Computed values

According to DFT-PBEsol, WGe2 (I4/mmm, #139) has a heat of formation of -0.03 eV/atom.
According to DFT-r2SCAN, Lu4Sb2BiAs (R3m, #160) (R3m configuration, 30% heteroatomic pairs) has a crystal density of 9.420 g cm⁻³, a mean nearest-neighbour distance of 2.973 Å, an a of 4.229 Å and a unit cell dimension c of 83.81 Å.
At the LDA+U level, K2ZnCl2Br2 (I4/mmm, #139) shows a calculated energy band gap of 3.03 eV.
At the DD-RSH-CAM level, Cs2NiTeO6 (P-3m1, #164) (at 16 GPa) shows a calculated minimum direct band gap of 4.891 eV.
At the vdW-DF-cx level, CsNa2BiSe4 (I-42m) shows a heat of formation of -0.76 eV/atom.
According to rev-vdW-DF2, Ge2SiC (R-3m) has an electronic density of states near the Fermi level (within about 0.2 eV) of 0.234 states/eV per atom.
At the vdW-DF level, BaYCuS3 (Cmcm, #63) (remark: doubtful: it includes the strain energy of another functional's geometry) shows a heat of formation of -1.95 eV/atom.
According to DFT-PBEsol, AgHf2N3 (P-3m1, #164) (lattice fixed to that of NaHf2N3) has a conduction-band effective mass of 0.59 m0.
At the DFT-PBEsol level, Y2VNiO6 (R-3) (remark: doubtful) shows a volume of 10.8 Å3/atom.
According to optB86b-vdW, ZrAuIn (P-43m, #215) (remark: doubtful: it includes the strain energy of another functional's geometry) has an energy relative to the ordered F-43m structure of 267.5 meV atom⁻¹.
At the r²SCAN+D3(BJ) level, C5H3At2N (Fmm2, #42) shows a directionally averaged hole effective mass (harmonic mean) of 0.946 m0, a shear modulus (VRH average) of 4.76 GPa, an E_VRH of 12.50 GPa and a Poisson's ratio (Voigt–Reuss–Hill average) of 0.313.
According to HISS, TaCo4Ge5 (P4/mmm) has a magnetization M of 0.42 μB per atom.
According to DFT (LDA), PtAu4Ag4 (I4/mmm, #139) has an electronic density of states near the Fermi level (within about 0.2 eV) of 0.290 states/eV per atom.
According to DFT-PBEsol, Ru2CoNi2Al3 (R3m, #160) has a volume of 12.2 Å3/atom.
At the DFT-HSE06 level, Ba2CaMnO6 (Fm-3m, #225) shows a calculated energy band gap of 0.00 eV.
At the DFT-r2SCAN level, NiPtAuZn (P4/mmm, #123) (ferromagnetic configuration) shows a volume of 14.2 Å3/atom.
According to LAK, CuGaBr4 (I-4, #82) has a calculated minimum direct band gap of 2.245 eV.
At the HSE06+D3 level, SiNH6F (R3m, #160) (at 0.5 GPa) shows a photon energy at which the absorption coefficient reaches 10 μm⁻¹ of 8.074 eV, a reflectance (589 nm) of 3.986 %, a n(589 nm) of 1.499, an Im(ñ) at 589 nm of 0.000, a n(193 nm) of 1.676 and an Im(ñ) at 193 nm of 0.000.
According to rSCAN, Bi2SSe2 (C2/m) has a calculated energy band gap of 0.73 eV.
According to PET-OMat-S (machine-learned potential), NiTi2Te4 (C2/m, #12) has a lowest zone-center optical phonon frequency (negative if imaginary) of 59.00 1/cm.
At the DFT-r2SCAN level, FrRbNaSb (P-3m1, #164) (remark: doubtful) shows a directionally averaged hole effective mass (harmonic mean) of 0.904 m0.
According to PET-MAD-S 1.6 (machine-learned potential), TaTi3Bi2P2 (P3m1, #156) (remark: without LO-TO splitting) has a highest Γ-point phonon frequency of 410 1/cm.
At the DFT-PBEsol level, ScMn2B6 (Immm) shows a reflectance (589 nm) of 52.32 %, a n(589 nm) of 2.678, an Im(ñ) at 589 nm of 2.990, a n(193 nm) of 1.782 and an Im(ñ) at 193 nm of 2.230.
At the SCAN level, Bi2GeN (P6_3/mmc, #194) (remark: doubtful: it includes the strain energy of another functional's geometry) shows a heat of formation of 0.79 eV/atom.